Relaxed structures from a DFT study of the reaction Ga-O-H* + InMe3 → Ga-O-InMe2* + CH4 (next cycle's ligand exchange; following O-H* + GaMe3 → O-GaMe2* + CH4 and then O-GaMe2* + H2O → O-GaMe(OH)* + CH4 and then O-GaMe(OH)* + H2O → O-Ga(OH)2* + CH4; the grafted Ga is bonded to one O and one OH of the surface) on α-cristobalite SiO2(101) with 4.9 single silanols per nm²

They can include metastable forms, forms that only their symmetry keeps from distorting, and reference structures, such as a clean host or a free molecule. Many lattices were held, and may come from another functional. Learned potentials proposed many of the starting structures, and made any amorphous part.

A slab (2 C, 1 Ga, 22 H, 1 In, 66 O and 32 Si atoms), relaxed in r2SCAN+rVV10 with the first 40 atoms held:
124
Lattice="12.8567 0 0 -2.0524 12.6918 0 0 0 27.5" pbc="T T F"
H 7.08 2.814 6
H 3.353 5.987 6
H -0.375 9.16 6
H 8.755 12.333 6
H 1.73 0.184 6.474
H 10.859 3.357 6.474
H 7.132 6.53 6.474
H 3.405 9.703 6.474
O 5.86 1.102 7.332
O 2.133 4.275 7.332
O 11.262 7.448 7.332
O 7.535 10.621 7.332
Si 6.589 2.542 7.355
Si 2.862 5.715 7.355
Si -0.866 8.888 7.355
Si 8.264 12.061 7.355
Si 2.254 0.294 7.843
O 9.266 0.518 7.774
Si 11.383 3.467 7.843
O 5.539 3.691 7.774
Si 7.656 6.64 7.843
O 1.812 6.864 7.774
Si 3.929 9.813 7.843
O 10.942 10.037 7.774
O 0 2.816 7.898
O 9.129 5.989 7.898
O 5.402 9.162 7.898
O 1.675 12.335 7.898
Si 5.232 0.017 8.345
O 2.383 1.84 8.29
Si 1.505 3.19 8.345
O 11.512 5.013 8.29
Si 10.634 6.363 8.345
O 7.785 8.186 8.29
Si 6.907 9.536 8.345
O 4.058 11.358 8.29
O 7.806 2.577 8.414
O 4.078 5.75 8.414
O 0.351 8.923 8.414
O 9.48 12.096 8.414
Si 1.646 8.063 8.847
Si 10.78 11.238 8.85
Si 9.108 1.72 8.857
O 10.408 2.676 8.867
Si 5.377 4.897 8.86
O 6.684 5.846 8.863
O 2.954 9.016 8.869
O -0.774 12.193 8.865
O 5.241 0.639 9.84
O 1.534 3.833 9.819
O 10.641 6.998 9.828
O 6.979 10.159 9.828
O 1.4 7.465 10.326
O 10.577 10.652 10.338
O 8.936 1.153 10.369
O 5.175 4.386 10.379
O 0.048 2.177 11.22
O 5.49 8.468 11.192
O 1.689 11.697 11.24
Si 4.535 0.416 11.277
Si 0.859 3.583 11.257
O 9.199 5.327 11.255
Si 9.978 6.751 11.275
Si 6.297 9.868 11.251
O 5.26 11.089 11.531
O 3.583 1.654 11.633
O -0.164 4.798 11.568
O 8.958 7.957 11.62
Si 1.891 7.675 11.849
Si 9.398 1.361 11.912
Si 5.616 4.585 11.929
Si 11.055 10.875 11.869
O 3.363 7.045 12.042
O -0.345 10.226 12.11
O 10.871 0.785 12.207
O 7.091 3.967 12.152
O 2.041 9.244 12.204
O -1.663 12.444 12.219
O 9.436 2.916 12.326
O 5.725 0.353 12.404
Si 12.44 1.139 12.383
O 1.995 3.593 12.394
Si 8.638 4.32 12.404
O 5.732 6.14 12.384
O 11.142 6.764 12.397
Si 4.875 7.51 12.357
O 7.4 9.888 12.429
Si 1.198 10.622 12.363
Si 5.026 12.224 12.637
Si -0.397 5.893 12.738
O 8.337 0.509 12.824
Si 3.318 2.743 12.833
O 0.865 6.908 12.839
Si 8.769 9.074 12.787
O 9.983 10.138 12.822
O 4.569 3.791 12.858
O 5.012 8.391 13.719
O -0.115 1.81 13.837
O 1.482 11.24 13.818
O 8.838 5.025 13.86
H 0.816 1.784 14.124
O -0.721 5.142 14.147
H 5.133 10.457 14.053
O 4.704 11.342 14.052
O 3.053 2.053 14.233
H 9.748 5.071 14.187
O 8.671 8.39 14.246
H -0.387 4.242 14.252
H 8.381 7.472 14.288
H 6.47 2.268 14.424
H 4.307 8.468 14.4
Ga 2.89 11.087 14.901
C 6.247 2.656 15.421
H 6.335 3.743 15.387
O 3.348 9.441 15.524
In 4.26 2.039 15.957
H 2.625 8.989 15.968
H 6.983 2.27 16.129
O 2.83 12.471 16.092
H 3.546 12.412 16.735
H 2.044 1.283 17.272
C 2.799 2.03 17.524
H 2.314 3.006 17.595
H 3.234 1.785 18.494

A slab (2 C, 1 Ga, 22 H, 1 In, 66 O and 32 Si atoms), relaxed in r2SCAN+rVV10 with the first 40 atoms held:
124
Lattice="12.8567 0 0 -2.0524 12.6918 0 0 0 27.5" pbc="T T F"
H 7.08 2.814 6
H 3.353 5.987 6
H -0.375 9.16 6
H 8.755 12.333 6
H 1.73 0.184 6.474
H 10.859 3.357 6.474
H 7.132 6.53 6.474
H 3.405 9.703 6.474
O 5.86 1.102 7.332
O 2.133 4.275 7.332
O 11.262 7.448 7.332
O 7.535 10.621 7.332
Si 6.589 2.542 7.355
Si 2.862 5.715 7.355
Si -0.866 8.888 7.355
Si 8.264 12.061 7.355
Si 2.254 0.294 7.843
O 9.266 0.518 7.774
Si 11.383 3.467 7.843
O 5.539 3.691 7.774
Si 7.656 6.64 7.843
O 1.812 6.864 7.774
Si 3.929 9.813 7.843
O 10.942 10.037 7.774
O 0 2.816 7.898
O 9.129 5.989 7.898
O 5.402 9.162 7.898
O 1.675 12.335 7.898
Si 5.232 0.017 8.345
O 2.383 1.84 8.29
Si 1.505 3.19 8.345
O 11.512 5.013 8.29
Si 10.634 6.363 8.345
O 7.785 8.186 8.29
Si 6.907 9.536 8.345
O 4.058 11.358 8.29
O 7.806 2.577 8.414
O 4.078 5.75 8.414
O 0.351 8.923 8.414
O 9.48 12.096 8.414
Si 1.646 8.064 8.845
Si 10.78 11.238 8.849
Si 9.108 1.719 8.858
O 10.408 2.675 8.867
Si 5.377 4.897 8.861
O 6.685 5.845 8.863
O 2.954 9.016 8.869
O -0.774 12.193 8.865
O 5.247 0.643 9.838
O 1.528 3.829 9.823
O 10.642 6.996 9.829
O 6.987 10.162 9.826
O 1.4 7.464 10.323
O 10.571 10.649 10.335
O 8.935 1.152 10.37
O 5.174 4.389 10.381
O 0.045 2.178 11.233
O 5.506 8.46 11.184
Si 6.306 9.865 11.247
O 1.684 11.702 11.22
Si 4.539 0.415 11.273
Si 0.862 3.581 11.267
O 9.215 5.316 11.261
Si 9.984 6.746 11.277
O 5.262 11.079 11.525
O 3.592 1.654 11.636
O -0.152 4.8 11.593
O 8.958 7.947 11.622
Si 1.9 7.685 11.841
Si 9.395 1.35 11.915
Si 5.619 4.584 11.931
Si 11.056 10.869 11.865
O 3.371 7.05 12.033
O 7.095 3.967 12.147
O -0.342 10.22 12.094
O 10.869 0.775 12.208
O 2.052 9.255 12.187
O -1.663 12.437 12.215
O 9.432 2.903 12.337
Si 1.198 10.628 12.345
O 5.725 0.337 12.403
Si 12.438 1.131 12.388
O 2.002 3.585 12.401
Si 8.642 4.313 12.407
O 5.736 6.139 12.389
O 11.15 6.77 12.397
Si 4.884 7.511 12.35
O 7.406 9.886 12.427
Si 5.025 12.205 12.638
Si -0.385 5.911 12.748
O 8.335 0.493 12.825
Si 3.327 2.739 12.84
O 0.876 6.929 12.84
Si 8.772 9.068 12.788
O 9.99 10.127 12.821
O 4.576 3.79 12.861
O 5.012 8.4 13.71
O -0.119 1.788 13.848
O 1.481 11.249 13.798
O 8.838 5.019 13.863
H 5.108 10.405 14.006
O 4.699 11.302 14.042
H 0.812 1.762 14.133
O 3.068 2.047 14.241
H 9.747 5.07 14.193
O -0.7 5.191 14.175
O 8.668 8.385 14.246
H -0.346 4.303 14.306
H 8.394 7.462 14.289
H 6.491 2.226 14.386
H 4.293 8.466 14.382
Ga 2.882 11.043 14.885
C 6.282 2.595 15.392
H 6.377 3.682 15.38
O 3.253 9.356 15.463
H 2.449 8.865 15.666
In 4.299 1.986 15.948
H 7.022 2.189 16.085
O 2.833 12.407 16.094
H 3.484 12.298 16.796
H 2.026 1.364 17.24
C 2.88 1.968 17.554
H 2.533 2.978 17.778
H 3.305 1.536 18.461

A slab (2 C, 1 Ga, 22 H, 1 In, 66 O and 32 Si atoms), relaxed in r2SCAN+rVV10 with the first 40 atoms held:
124
Lattice="12.8567 0 0 -2.0524 12.6918 0 0 0 27.5" pbc="T T F"
H 7.08 2.814 6
H 3.353 5.987 6
H -0.375 9.16 6
H 8.755 12.333 6
H 1.73 0.184 6.474
H 10.859 3.357 6.474
H 7.132 6.53 6.474
H 3.405 9.703 6.474
O 5.86 1.102 7.332
O 2.133 4.275 7.332
O 11.262 7.448 7.332
O 7.535 10.621 7.332
Si 6.589 2.542 7.355
Si 2.862 5.715 7.355
Si -0.866 8.888 7.355
Si 8.264 12.061 7.355
Si 2.254 0.294 7.843
O 9.266 0.518 7.774
Si 11.383 3.467 7.843
O 5.539 3.691 7.774
Si 7.656 6.64 7.843
O 1.812 6.864 7.774
Si 3.929 9.813 7.843
O 10.942 10.037 7.774
O 0 2.816 7.898
O 9.129 5.989 7.898
O 5.402 9.162 7.898
O 1.675 12.335 7.898
Si 5.232 0.017 8.345
O 2.383 1.84 8.29
Si 1.505 3.19 8.345
O 11.512 5.013 8.29
Si 10.634 6.363 8.345
O 7.785 8.186 8.29
Si 6.907 9.536 8.345
O 4.058 11.358 8.29
O 7.806 2.577 8.414
O 4.078 5.75 8.414
O 0.351 8.923 8.414
O 9.48 12.096 8.414
Si 1.646 8.063 8.846
Si 10.781 11.238 8.85
Si 9.108 1.72 8.856
O 10.408 2.676 8.867
Si 5.377 4.897 8.858
O 6.684 5.847 8.863
O 2.953 9.016 8.869
O -0.774 12.193 8.865
O 5.243 0.651 9.834
O 1.539 3.827 9.824
O 10.647 7 9.827
O 6.96 10.163 9.831
O 1.398 7.455 10.32
O 10.579 10.648 10.337
O 8.938 1.151 10.367
O 5.178 4.374 10.372
O 0.068 2.161 11.226
O 5.508 8.456 11.206
O 1.713 11.682 11.216
Si 4.538 0.412 11.267
Si 0.874 3.57 11.267
O 9.221 5.315 11.25
Si 9.992 6.743 11.275
Si 6.301 9.862 11.265
O 3.573 1.636 11.638
O -0.152 4.78 11.587
O 8.966 7.941 11.627
O 5.256 11.068 11.584
Si 1.908 7.658 11.838
Si 9.413 1.354 11.906
Si 5.633 4.568 11.917
Si 11.075 10.859 11.865
O 3.379 7.019 12.013
O 7.111 3.95 12.127
O -0.321 10.213 12.087
O 10.884 0.768 12.193
O 2.07 9.228 12.182
O -1.647 12.426 12.224
O 9.46 2.908 12.325
Si 1.225 10.604 12.337
O 5.733 0.369 12.387
Si 12.452 1.12 12.382
O 2.008 3.576 12.409
Si 8.654 4.309 12.395
O 5.752 6.12 12.374
O 11.159 6.759 12.394
Si 4.886 7.485 12.356
O 7.424 9.891 12.425
Si 5.028 12.242 12.65
Si -0.381 5.89 12.744
O 8.353 0.508 12.822
Si 3.336 2.729 12.84
O 4.592 3.771 12.85
O 0.885 6.898 12.834
Si 8.784 9.065 12.788
O 10.012 10.114 12.823
O 5.011 8.333 13.735
O -0.117 1.784 13.843
O 1.519 11.226 13.786
O 8.841 5.016 13.853
H 0.81 1.761 14.135
O 4.68 11.435 14.108
H 6.519 2.24 14.154
H 9.749 5.061 14.186
O -0.713 5.157 14.161
O 8.667 8.387 14.249
H 5.16 10.586 14.192
O 3.109 2.051 14.254
H -0.359 4.268 14.288
H 8.394 7.464 14.287
H 4.279 8.447 14.379
Ga 2.874 11.073 14.931
C 6.449 2.407 15.228
H 6.73 3.443 15.427
O 3.269 9.389 15.479
H 7.147 1.748 15.749
In 4.45 2.002 15.884
O 2.725 12.389 16.204
H 3.516 9.316 16.405
H 2.032 12.165 16.836
H 2.28 1.446 17.404
C 3.096 2.159 17.547
H 2.662 3.16 17.575
H 3.581 1.965 18.505

A slab (2 C, 1 Ga, 22 H, 1 In, 66 O and 32 Si atoms), relaxed in r2SCAN+rVV10 with the first 40 atoms held:
124
Lattice="12.8567 0 0 -2.0524 12.6918 0 0 0 27.5" pbc="T T F"
H 7.08 2.814 6
H 3.353 5.987 6
H -0.375 9.16 6
H 8.755 12.333 6
H 1.73 0.184 6.474
H 10.859 3.357 6.474
H 7.132 6.53 6.474
H 3.405 9.703 6.474
O 5.86 1.102 7.332
O 2.133 4.275 7.332
O 11.262 7.448 7.332
O 7.535 10.621 7.332
Si 6.589 2.542 7.355
Si 2.862 5.715 7.355
Si -0.866 8.888 7.355
Si 8.264 12.061 7.355
Si 2.254 0.294 7.843
O 9.266 0.518 7.774
Si 11.383 3.467 7.843
O 5.539 3.691 7.774
Si 7.656 6.64 7.843
O 1.812 6.864 7.774
Si 3.929 9.813 7.843
O 10.942 10.037 7.774
O 0 2.816 7.898
O 9.129 5.989 7.898
O 5.402 9.162 7.898
O 1.675 12.335 7.898
Si 5.232 0.017 8.345
O 2.383 1.84 8.29
Si 1.505 3.19 8.345
O 11.512 5.013 8.29
Si 10.634 6.363 8.345
O 7.785 8.186 8.29
Si 6.907 9.536 8.345
O 4.058 11.358 8.29
O 7.806 2.577 8.414
O 4.078 5.75 8.414
O 0.351 8.923 8.414
O 9.48 12.096 8.414
Si 1.647 8.064 8.838
Si 10.777 11.239 8.846
Si 9.106 1.719 8.856
O 10.408 2.675 8.867
Si 5.377 4.895 8.863
O 6.686 5.843 8.865
O 2.954 9.014 8.87
O -0.775 12.192 8.866
O 5.278 0.681 9.818
O 1.55 3.811 9.837
O 10.649 6.991 9.835
O 6.978 10.151 9.83
O 1.405 7.443 10.312
O 10.543 10.654 10.329
O 8.929 1.139 10.358
O 5.164 4.385 10.383
O 1.735 11.684 11.107
Si 4.588 0.389 11.245
O 5.557 8.436 11.238
O 0.062 2.19 11.265
Si 0.911 3.569 11.296
O 9.268 5.321 11.312
Si 10.023 6.754 11.303
Si 6.326 9.857 11.269
O 3.607 1.597 11.648
O -0.051 4.825 11.645
O 5.282 11.062 11.561
O 9.008 7.953 11.67
Si 1.96 7.711 11.798
Si 11.091 10.862 11.837
Si 9.413 1.333 11.894
Si 5.654 4.556 11.924
O 3.408 7.048 12.008
O -0.302 10.201 11.973
O 10.887 0.734 12.147
O 7.133 3.932 12.083
O 2.105 9.278 12.117
O -1.621 12.431 12.197
O 9.484 2.889 12.305
Si 1.228 10.642 12.255
O 5.757 0.331 12.377
Si 12.443 1.102 12.378
O 2.053 3.539 12.44
Si 8.668 4.282 12.409
O 5.749 6.097 12.412
O 11.215 6.78 12.403
Si 4.919 7.49 12.406
O 7.459 9.909 12.421
Si 5.051 12.202 12.67
O 8.362 0.501 12.823
Si 3.388 2.698 12.823
Si -0.312 5.95 12.771
Si 8.816 9.099 12.811
O 10.069 10.117 12.837
O 4.643 3.718 12.868
O 0.936 7.008 12.865
O 1.458 11.306 13.68
O 5.029 8.298 13.797
O -0.17 1.735 13.859
O 8.773 4.918 13.897
O 4.734 11.381 14.095
H 0.729 1.645 14.209
H 9.649 5.121 14.245
O -0.551 5.285 14.237
H 5.178 10.513 14.153
O 3.066 2.016 14.252
O 8.709 8.474 14.297
H -0.241 4.382 14.368
H 4.232 8.621 14.363
H 3.003 5.649 14.502
H 7.972 7.883 14.478
H 3.646 1.356 14.673
H -0.337 9.528 14.848
Ga 2.793 11.025 14.887
O 3.123 9.295 15.193
In 1.646 7.79 15.395
C 2.836 6.019 15.517
H -1.061 8.049 15.521
C -0.242 8.762 15.62
O 2.627 12.56 15.819
H 3.799 6.254 15.971
H 2.338 5.239 16.094
H 5.375 0.04 16.458
H -0.303 9.243 16.599

A slab (2 C, 1 Ga, 22 H, 1 In, 66 O and 32 Si atoms), relaxed in r2SCAN+rVV10 with the first 40 atoms held:
124
Lattice="12.8567 0 0 -2.0524 12.6918 0 0 0 27.5" pbc="T T F"
H 7.08 2.814 6
H 3.353 5.987 6
H -0.375 9.16 6
H 8.755 12.333 6
H 1.73 0.184 6.474
H 10.859 3.357 6.474
H 7.132 6.53 6.474
H 3.405 9.703 6.474
O 5.86 1.102 7.332
O 2.133 4.275 7.332
O 11.262 7.448 7.332
O 7.535 10.621 7.332
Si 6.589 2.542 7.355
Si 2.862 5.715 7.355
Si -0.866 8.888 7.355
Si 8.264 12.061 7.355
Si 2.254 0.294 7.843
O 9.266 0.518 7.774
Si 11.383 3.467 7.843
O 5.539 3.691 7.774
Si 7.656 6.64 7.843
O 1.812 6.864 7.774
Si 3.929 9.813 7.843
O 10.942 10.037 7.774
O 0 2.816 7.898
O 9.129 5.989 7.898
O 5.402 9.162 7.898
O 1.675 12.335 7.898
Si 5.232 0.017 8.345
O 2.383 1.84 8.29
Si 1.505 3.19 8.345
O 11.512 5.013 8.29
Si 10.634 6.363 8.345
O 7.785 8.186 8.29
Si 6.907 9.536 8.345
O 4.058 11.358 8.29
O 7.806 2.577 8.414
O 4.078 5.75 8.414
O 0.351 8.923 8.414
O 9.48 12.096 8.414
Si 5.381 4.891 8.841
Si 9.099 1.718 8.854
O 10.409 2.668 8.867
O 6.678 5.854 8.864
Si 1.653 8.061 8.853
O 2.951 9.024 8.866
Si 10.782 11.242 8.857
O -0.771 12.194 8.867
O 5.233 0.667 9.818
O 1.54 3.813 9.835
O 10.675 7.014 9.819
O 6.897 10.201 9.82
O 8.851 1.153 10.346
O 5.218 4.265 10.318
O 1.488 7.441 10.337
O 10.603 10.707 10.379
O 9.237 5.343 11.233
Si 4.587 0.48 11.279
O 0.064 2.171 11.252
Si 0.87 3.579 11.281
Si 10.01 6.766 11.262
O 5.431 8.596 11.266
Si 6.24 10.001 11.281
O 1.728 11.764 11.311
O 3.586 1.708 11.598
O -0.141 4.801 11.593
O 8.988 7.973 11.585
O 5.245 11.209 11.66
Si 5.716 4.549 11.829
Si 9.368 1.346 11.869
Si 1.962 7.688 11.869
Si 11.059 10.9 11.922
O 10.837 0.689 12.001
O 7.173 3.926 12.13
O 5.856 6.134 12.08
O 2.06 9.273 12.144
O 9.55 2.912 12.241
O 3.433 7.091 12.164
O -0.321 10.304 12.192
Si 4.991 7.467 12.34
O 5.767 0.535 12.373
Si 12.342 1.14 12.361
O 2.008 3.599 12.433
Si 8.724 4.293 12.366
O 11.17 6.796 12.392
O 7.439 9.975 12.37
Si 1.249 10.647 12.383
O -1.712 12.455 12.379
Si -0.366 5.923 12.743
Si 8.738 9.092 12.731
Si 3.391 2.825 12.759
O 4.638 3.855 12.807
O 0.902 6.927 12.829
Si 4.994 12.328 12.827
O 8.347 0.609 12.879
O 10.021 10.076 12.859
O 12.434 1.931 13.783
O 8.956 4.978 13.83
O 5.288 7.992 13.852
O 1.571 11.169 13.884
H 6.216 8.138 14.099
O 8.37 8.348 14.137
O 3.203 2.154 14.225
H 9.869 4.947 14.155
O -0.713 5.19 14.156
O 4.655 11.674 14.244
H -0.359 4.298 14.274
H 8.717 7.456 14.266
H -0.041 1.467 14.539
H 3.988 1.794 14.649
H -0.603 8.593 14.844
Ga 3.184 10.837 14.897
H 4.027 8.666 14.972
H 1.608 0.884 15.252
O 3.3 9.134 15.41
H 0.939 8.43 15.727
C -0.051 8.887 15.741
In 0.181 11.008 15.675
H -1.946 12.667 15.742
C 1.169 0.151 15.931
O 2.246 11.629 16.345
H -0.613 8.569 16.621
H 1.288 0.506 16.957
H 2.566 11.28 17.184
